Simulation summary

When In3ZnBa2 in Cm is calculated with r2SCAN, the principal EFG component Vzz at the Zn site is 1.32 ×10²¹ V/m², the ηQ(Zn) is 0.19, the Zn quadrupolar coupling constant CQ (absolute value) is 3.88 MHz and the highest-frequency Zn NQR line is 1.16 MHz.
When TiTl2Cl5 in Pmmm is calculated with r²SCAN+U+rVV10 shifted to the HSE06 gap, the long-wavelength limit of the optical refractive index n∞ is 1.94, the ε_inf is 3.77, the index of refraction n for 589 nm light is 2.00, the Δn(λ → ∞) is 0.017, the optical birefringence at 589 nm is 0.018 and the direct absorption onset at α = 1 μm⁻¹ is 4.12 eV.